At the vdW-DF-C09 level, Cs2HgSe (Fm-3m) shows an electron effective mass of 0.27 electron masses.
According to GLLB-SC, SrSnS₃ (No. 160) has an electron effective mass of 0.27 electron masses.